Calculated properties

Compound & Symmetry & Case & Method & Remark & Result \\
\hline
(100) face of TiN with no adsorbed species & - & one impact of a neutral 50 eV Ar atom, incident at 55° from the normal, on a line that passes 1.00 Å from N at the top and 0.68 Å from Ti 0.2 Å below the top, slab at 0 K, depths below the host's highest atom, negative above it & r²SCAN molecular dynamics & one trajectory, not a mean & kinetic energy (KE) of the substrate atoms at a simulation time of 0.8 fs 0.00 eV; kinetic energy (KE) of the substrate atoms at a simulation time of 5 fs 0.00 eV; kinetic energy (KE) of the substrate atoms at a simulation time of 9.2 fs 0.00 eV; kinetic energy (KE) of the substrate atoms at a simulation time of 13.4 fs 0.00 eV; kinetic energy (KE) of the substrate atoms at a simulation time of 17.6 fs 0.00 eV; kinetic energy (KE) of the substrate atoms at a simulation time of 21.8 fs 0.01 eV \\
amorphous indium zinc oxide with an atomic In:Zn ratio of 2:1 & - & O atom (bonded to 2 In and 2 Zn at 2.01 to 2.10 Å), pristine, quenched model 5 & r²SCAN with semicore states & such values missed their lab check; a learned potential made the glass & ¹⁷O C_Q 2.29 MHz \\
hexagonal VN & P$\bar{6}$m2, no. 187 & Si in solid solution, chemical potentials bounded by the elemental phases or spontaneous vacancy formation, competing compounds not considered & PBEsol on r²SCAN geometries & not checked against measurements & activation energy for interstitial diffusion at equilibrium under V-rich conditions, referenced to the most stable site 7.02 eV; activation energy for interstitial diffusion at equilibrium under N-rich conditions, referenced to the most stable site 9.78 eV \\
loss of CO from adsorbed Co(CO)$_3$(NO), giving Co(CO)$_2$(NO)* and CO*, on Si-terminated CoSi$_2$(111) already carrying 5.4 CH$_3$ per nm² & - & periodic surface cell of 1.12 square nanometres & rev-vdW-DF2 & this method missed its lab check on clean surfaces' barriers; the surface itself rearranges; it binds differently on the clean surface; the clean surface's value is doubtful & E$_{TS}$(covered) − E$_{TS}$(clean), both relative to the gas phase -0.46 eV \\
2×1-reconstructed 3C-SiC(001) surface, otherwise fully H-terminated & - & reaction SiH3CH3(g) → SiH2CH3* + H* (dissociative adsorption) at the two atoms of one dimer (bare Si and bare Si), 1.52 nm² simulation cell & RPBE//r²SCAN+rVV10 & not checked against measurements & precursor-state adsorption energy before reaction (negative = bound) -0.01 eV; energy of the product relative to the separated reactants -2.20 eV \\
bare zinc-blende ZnS(110) & - & Si atom (bonded to N and 3 C) of intact adsorbed SiMe3(NMe2), adsorbed at an areal density of 0.82/nm² & r²SCAN ΔSCF on r²SCAN+rVV10 geometries & not checked against measurements & Si 2p3/2 binding energy shift with respect to Si bound to one N and 3 C in gaseous (dimethylamino)trimethylsilane 0.48 eV; initial-state contribution to the Si 2p3/2 XPS shift relative to Si bonded to N and 3 C in the isolated SiMe3(NMe2) molecule 1.54 eV; final-state part of the Si 2p3/2 XPS binding-energy shift relative to Si bonded to N and 3 C in isolated SiMe3(NMe2) -1.06 eV \\
gaseous TeH(NHMe) & - & name: hydrido(methylamido)tellurium & binary-encounter-Bethe (BEB) theory on Hartree-Fock orbitals with an ωB97M-V threshold & this method missed its lab check & maximum total electron-impact ionization cross section 10.6 Å² \\
a free-standing (001) film of 6 cation layers cut from monoclinic (P21/c) ZrO2 & - & 2×1 cell, bare, doped with 1 Ta for Zr and 1 N for O per 54 Å² cell, dopants in the middle layers & r²SCAN+rVV10 & not checked against measurements & mean effective coordination number (ECoN) of Ta 5.8; mean tantalum bond length ⟨d⟩ 2.038 Å; ⟨q$_{Bader}$⟩ of Ta 2.86 e; mean cation CN of N 4; mean nitrogen bond length ⟨d⟩ 2.180 Å; ⟨q$_{Bader}$⟩ of N -1.61 e \\
adsorbate-free Mo (110) facet & - & surface Mo atom (bonded to 10 Mo, and to W of the adsorbate; level with the adsorbate-free surface's top heavy atom) beside intact adsorbed W(NtBu)2(NMe2)2, adsorbed at an areal density of 0.65/nm² & r²SCAN ΔSCF on r²SCAN+rVV10 geometries & its lab check passed, but had no case like this; partly dissociated, with a bond stretched by over 18%; at best metastable, as a reacted form is lower & BE(Mo 3d5/2) relative to the Fermi edge with single-line experimental calibration 227.64 eV; Mo 3d5/2 chemical shift referenced to the substrate's own Mo 3d5/2 line -0.25 eV; initial-state contribution to the Mo 3d5/2 core-level shift relative to the substrate peak -0.24 eV; final-state term of ΔE$_B$(Mo 3d5/2) relative to the substrate peak -0.01 eV \\
cubic CoSi & P2$_1$3, no. 198 & diffusion of interstitial helium & r²SCAN + harmonic transition-state theory & not checked against measurements; most of the impurity would be trapped at vacancies, so a measured diffusivity would be lower & log₁₀[D(100 °C)/(m² s⁻¹)] -10.7; log₁₀[D(400 °C)/(m² s⁻¹)] -9.1; log₁₀[D(800 °C)/(m² s⁻¹)] -8.4; effective activation energy of diffusivity, −k$_B$ d(ln D)/d(1/T), at 400 °C 0.26 eV; log10 D$_0$ (D$_0$ in m²/s, T = 400 °C) -7.2 \\
Si$_3$N$_4$(0001) (β phase, NH$_2$ coverage: 6.0 nm⁻², NH coverage: 6.0 nm⁻²) & - & one impact of a neutral 25 eV Ar atom, incident along the normal, aimed at a point 0.1 Å from the highest Si atom, on a line that passes 0.52 Å from H 0.9 Å above the top and 0.98 Å from N at the top, slab at 0 K & r²SCAN molecular dynamics & not checked against measurements; one trajectory, not a mean & number of original slab bonds still broken between the remaining atoms after relaxation 2; bond formation count in the slab between the remaining atoms, after relaxing 2 \\
amorphous In-Ga-Zn-O (In:Ga:Zn = 2:1:1) & - & O atom (bonded to 3 In and 1 Zn; 3.10 Å from the defect) at an O vacancy with one H 2.2 Å away (charge -1; as H on metal; the missing O was bonded to 1 In and 2 Ga; the metals nearest to the vacant site are Ga at 1.0 Å, Ga at 1.8 Å, In at 2.7 Å, In at 3.0 Å and Zn at 3.4 Å) & LAK on r²SCAN geometries & such values missed their lab check; a learned potential made the glass; metals trap two of the electrons, and in HSE06 such forms are almost never as stable as charge +1 & ¹⁷O C_Q 1.35 MHz \\
orthorhombic TiSi & Pnma, no. 62 & vacancy-mediated migration of rhodium, substituting for Ti, with an Ti vacancy partner, cell setting b < c < a & PBEsol on r²SCAN geometries & not checked against measurements; activation energies built on it missed their lab check & diffusion barrier along [010] 3.28 eV; upper-bound activation energy for migration in three dimensions 3.75 eV; maximum saddle-point energy of the dopant-moving jumps, with the lowest dopant–vacancy pair as zero 2.01 eV \\
amorphous In-Ga-Zn-O (In:Ga:Zn = 10:1:1) & - & O atom (bonded to 3 In; to 3 In and 1 Zn without the defect; 2.25 Å from the defect) at an O vacancy (charge +2; the missing O was bonded to 4 In; nearest metals In at 2.1 Å, In at 2.4 Å, In at 2.4 Å, In at 2.7 Å and In at 3.6 Å) & r²SCAN & such values missed their lab check; a learned potential made the glass & ¹⁷O C_Q 5.03 MHz; quadrupolar asymmetry parameter η$_Q$ 0.89 \\
the reaction Ni(CH3N(CH2)CH2CH2N(CH3)CH3)Cl2* → NiCl2* + CH3N(CH2)CH2CH2N(CH3)CH3* on Al-terminated NiAl(100) & - & - & harmonic transition-state theory on r²SCAN+rVV10//rev-vdW-DF2 & the same calculation in rev-vdW-DF2 missed its lab check on barriers & log10(k$_f$/s⁻¹) at 200 °C 5.6; log10(k$_f$/s⁻¹) at 300 °C 7.3; log10(k$_f$/s⁻¹) at 400 °C 8.4; lg(k$_{rev}$/s⁻¹) at 300 °C, site-normalised, unit coverages 9.7 \\
rock-salt MgO with 1 Cd for Mg in 16 formula units & - & stress-free, space group Im-3m, pseudocubic axes a ≤ b ≤ c, single domain at 0 K and fixed strain & GGA-PBEsol & the same calculation in r2SCAN+rVV10 missed its lab check; r2SCAN+rVV10 misses the rise in permittivity seen in real (Be,Mg)O films & isotropic average of the static dielectric tensor 11.2; static dielectric constant ε$_0$ in the a direction 11.2; static permittivity ε$_b$ 11.2; static permittivity ε$_c$ 11.2 \\
the intermediate in the aqueous oxidation of the Si-C bond of Si(OH)2F-CH2SiH3 (a cluster model of SiC or SiCO) by HO2⁻ & - & 3 further explicit waters, etchant at 1 mol/L, multistep oxidation; at this point: adduct & ωB97M-V/SMD//B3LYP-D4 & - & Wiberg bond index (WBI) for the Si-C bond to the departing group 0.72; net atomic charge of the silicon centre from intrinsic atomic orbitals 1.81 e; IAO charge q(C) of the leaving atom -1.12 e \\
short-circuited TiN(111)/Hf$_{0.5}$Zr$_{0.5}$O$_2$(001)/TiN(111) capacitor with a polar Pca2_1 film and Ti-terminated electrodes & - & 8 cation planes thick, ordered alloy, at +2% biaxial strain, rock-salt TiN strained to fit the film, abrupt single-domain model, polarization counted from cubic fluorite & r²SCAN+rVV10 & this method missed its lab check; a band edge is near the Fermi level in r2SCAN+rVV10, so carriers may spill into the film; electrons in the film probably pin an interface's barrier; includes any change in the interface's bonding & n-type SBH difference between polarization states (away from minus toward the electrode) 0.47 eV \\
amorphous indium gallium oxide with an atomic In:Ga ratio of 1:1 & - & Ga atom (with a share of the trapped electrons; neighbours O at 1.85 and 1.88 Å; H at 1.60 Å; nearest metal In at 2.57 Å; 1.27 Å from the defect) at an O vacancy with one H 2.4 Å away (charge -1; as H on metal; the missing O was bonded to 1 In and 2 Ga; the metals nearest to the vacant site are Ga at 1.3 Å, In at 1.9 Å, Ga at 2.2 Å, Ga at 3.6 Å and In at 3.6 Å) & LAK ΔSCF on r²SCAN geometries & not checked against measurements; a learned potential made the glass; metals trap two of the electrons, and in HSE06 such forms are almost never as stable as charge +1; without the cell's charged background, about 0.2 eV higher per unit of positive charge & ΔE$_B$(Ga 2p) with respect to the pristine-film Ga average -0.78 eV \\
wurtzite GaN & P6$_3$mc, no. 186 & interstitial iron atom, net charge: +2, number of unpaired electrons: 4 & r²SCAN & - & Fe–N distance to the 3 nearest N neighbors 1.93 Å; Fe–N bond-stretching force constant (3 nearest N neighbours) 9.1 eV/Å²; Fe–Ga distance to the 3 nearest Ga neighbors 2.41 Å; Fe–Ga bond-stretching force constant (3 nearest Ga neighbours) 7.4 eV/Å²; d(Fe–Ga) for the 4th–6th nearest Ga atoms 2.49 Å; bond-stretching force constant k between Fe and its 4th through 6th closest Ga atoms 5.1 eV/Å² \\
hydroxylated m-HfO$_2$($\bar{1}$11) slab with 2.3 singly coordinated and 2.3 bridge-bonded OH groups per nm² of surface & - & surface Hf atom (bonded to 6 O and H; 1.6 Å below the adsorbate-free surface's top heavy atom) beside the adsorbed product of the step O-SiH2(NEt2)* + H2O → O-SiH2(OH)* + HNEt2 (earlier: SiH2(NEt2)2 binds at O-H and loses NEt2 as HNEt2), adsorbed at an areal density of 0.76/nm² & r²SCAN ΔSCF on r²SCAN+rVV10 geometries & its lab check passed, but had no case like this; the product may have lower forms; less sure for a transition metal in a compound & Hf 4f7/2 chemical shift referenced to the substrate's own Hf 4f7/2 line 0.03 eV; initial-state contribution to the Hf 4f7/2 core-level shift relative to the substrate peak -0.06 eV; final-state term of ΔE$_B$(Hf 4f7/2) relative to the substrate peak 0.09 eV \\
CH$_2$OH* on Ir(211) at an EtCp precoverage of 1.6 nm⁻² & - & periodic surface cell of 1.82 square nanometres & optB88-vdW//rev-vdW-DF2 & the same calculation in rev-vdW-DF2 missed its lab check on clean surfaces; an adsorbed state may be short-lived; the clean surface's cell may differ in width & shift in adsorption energy vs. the clean surface (positive if weaker) 0.18 eV \\
sulfur diffusion along the Σ=5 (001) twist boundary of face-centred cubic Cu & - & - & GGA-PBEsol & the same calculation in r2SCAN missed its lab check; may depend on the cell's width & Q along [310] (formation + migration) 0.70 eV; Q along [$\bar{1}$30] (formation + migration) 0.70 eV; minimum activation energy over directions, referenced to bulk diffusion -0.92 eV; E$_a$,gb(min) − E$_a$,bulk + ΔE$_{seg}$ -1.55 eV \\
amorphous InGaZnO$_4$ quenched at 270 K/ps & - & O atom (bonded to 1 In and 2 Ga; 3.25 Å from the defect) at an O vacancy with one H 2.7 Å away (charge -1; as H on metal; the missing O was bonded to 1 In, 1 Ga and 1 Zn; the metals nearest to the vacant site are In at 1.3 Å, Ga at 1.6 Å, Zn at 2.7 Å, In at 3.1 Å and Ga at 3.4 Å) & r²SCAN & such values missed their lab check; a learned potential made the glass; metals trap two of the electrons, and in HSE06 such forms are almost never as stable as charge +1 & ¹⁷O C_Q 5.34 MHz; quadrupolar asymmetry parameter η$_Q$ 0.41 \\
HfZrO$_4$ & Pc, no. 7 & defect pair of fluorine incorporated on the oxygen sublattice and aluminum incorporated on the zirconium sublattice, polar orthorhombic phase, Hf and Zr in alternate (001) planes, charge -1, spin 1/2, on the O site with 1 Hf and 2 Zr at a mean 2.11 Å, about C1 symmetry, nucleus: Zr with 7 O at 2.06 to 2.29 Å, 3.49 Å from the atom with the most spin & PBEsol on HSE06 geometries & - & site spin magnetisation (Voronoi-cell integration) 0.084 electrons \\
a shorted capacitor of polar (Pca21) Hf0.5Zr0.5O2 (001) on Ti-ended TiN(111) and under Al(111) & - & 8 cation planes thick, ordered alloy, rock-salt TiN and fcc Al strained to fit the film, abrupt single-domain model, polarization counted from cubic fluorite, polarized toward the top interface & r²SCAN+rVV10 & not checked against measurements; the top electrode is strained by up to 6.9%; an electrode reconstructed & P$_z$(film center)/P$_z$(bulk) 112 % \\
one Ne atom on free-standing graphene with a trivacancy & - & bound by physisorption & r²SCAN+rVV10 & - & perpendicular distance to the sheet mid-plane 2.63 Å; lateral offset from the center of the defect 0.00 Å; Bader charge q on the Ne atom -0.01 e; shortest guest–sheet Ne–C distance 3.09 Å; largest sheet-atom displacement 0.02 Å; total magnetic moment 1 μB \\
amorphous In2O3 & - & H atom (of a hydroxyl; nearest O at 0.969 and 2.34 Å; its O has In at 2.35 Å (which has 7 O), In at 2.43 Å (5 O), In at 2.46 Å (5 O)) at interstitial H (charge -1; as a hydroxyl; nearest metals In at 2.6 Å, In at 2.7 Å, In at 2.8 Å, In at 2.8 Å and In at 2.9 Å) & HSE06 on r²SCAN geometries & such values missed their lab check, which had only other elements; a learned potential made the glass; metals trap two of the electrons, and in HSE06 such forms are almost never as stable as charge +1; includes a lasting rearrangement of the glass & ²H QCC (C_Q) 0.300 MHz; quadrupolar asymmetry parameter η$_Q$ 0.03 \\
amorphous In-Ga-Zn oxide (In:Ga:Zn = 1:3:2) & - & O atom (of those within 4 Å) whose 1s level changes most at an O vacancy (charge +2) & r²SCAN with a full core hole & such values missed their lab check; a learned potential made the glass; some sites include a lasting rearrangement of the glass & centre of gravity of the oxygen K-edge X-ray absorption from 528 to 548 eV, with 1 eV broadening and the energy scale set by the measured ZnO peak, largest of 33 site values 539.07 eV; 1σ(E$_{centroid}$) for O K-edge XAS over 33 sites 0.24 eV; normalized first moment of the O K-edge XAS (528 to 548 eV, 1 eV broadening, aligned to the measured ZnO peak), averaged across the 5 sites with bonds to 1 In and 2 Ga 538.53 eV; center of gravity of the O K-edge absorption from 528 to 548 eV (mean of the 6 sites coordinated to 1 In, 2 Ga and 1 Zn, with 1 eV broadening, energy scale calibrated to the measured ZnO peak) 538.53 eV \\
Mo3Si & Pm-3n & Cr migration by the vacancy mechanism, on Mo's site, paired with a vacancy of Mo & PBEsol on r²SCAN geometries & not checked against measurements; activation energies built on it missed their lab check & barrier to long-range 3D migration 2.71 eV; maximum saddle-point energy of the dopant-moving jumps, with the lowest dopant–vacancy pair as zero 2.71 eV \\
reaction Ru(Me-amd)2(CO)2* → Ru(CH3NC(CH3)NCH2)(Me-amd)(CO)2* + H* on Al-terminated RuAl(100) precovered with 1.9 CH3CH(CH2)CH3 per nm² & - & 1.61 nm² cell, Me-amd: N,N'-dimethylacetamidinate & harmonic transition-state theory on optB88-vdW//rev-vdW-DF2 & the same calculation in rev-vdW-DF2 missed its lab check on clean surfaces' barriers; any barrier to entering the layer is left out; may be too fast, as any rise to the separated fragments isn't counted & log10 of the unblocked reaction probability per gas-surface encounter at 300 °C (no blocking by the layer) 0.0 \\
SiO$_2$(101) (α-cristobalite, 4.9 single silanols/nm²) & - & band of the antisymmetric O-H stretch of hydrogen-bonded OH2 bonded to La (one mode per cell) at the reacting site before the step La-O-H* + HfCl4 → La-O-HfCl3* + HCl (earlier: LaCp3 binds at O-H and loses Cp as CpH, then H2O replaces the grafted group's Cp with OH, releasing CpH (twice)), slab model with a cell area of 1.6 nm² & r²SCAN+rVV10 & such values missed their lab check in r2SCAN+rVV10; other bonds also changed, which the equation doesn't show & band position (harmonic approximation) 3675 cm^-1; harmonic frequency with H replaced by D 2691 cm^-1 \\